With DFT (r2SCAN), we obtain for the (103) surface of SrMnRhGe2 (I-4m2) (ending in Mn over Ge) a work function of 3.51 eV.
Calculations on a (111) slab of Zr2Al3 (Fdd2) (outermost layer Zr, subsurface Al) with DFT (r2SCAN) yield a work function of 3.71 eV.
With DFT (r2SCAN), we obtain for a (311) slab of In3S4 (Fd-3m) (outermost layer half a layer of In, subsurface 3 S) a work function of 4.47 eV.
Calculations on the (001) surface of Y6PtSe2S3 (C2/m) (ending in Se over Y) with DFT (r2SCAN) yield a work function of 3.61 eV.
Calculations on a (100) slab of Cd2SnAs4 (Pnma) (outermost layer As, subsurface Cd2SnAs) with r²SCAN+rVV10 yield a work function of 4.96 eV.
With DFT (r2SCAN), we obtain for a (111) slab of A15 Mo3Sn (Pm-3n) (outermost layer half a layer of Mo, subsurface Sn) a work function of 4.20 eV.
Calculations on a (001) slab of Ba2LaB18 (P4/mmm) (outermost layer B, subsurface 4 B, B and La) with DFT (r2SCAN) yield a work function of 3.26 eV.
With DFT (r2SCAN), we obtain for the (100) surface of Sc3Ni4Si4 (Immm) (ending in Sc3Ni4Si4 over Sc3Ni4Si4) a work function of 4.31 eV.